Computed values

GaInSTe (space group P-3m1), (0001) plane strained biaxially by -1.5%, remaining dimensions unchanged by PET-MAD-S 1.6+D3(BJ) (machine-learned potential) -> frequency of the lowest Γ-point optical mode (negative values denote imaginary frequencies) 22.10 1/cm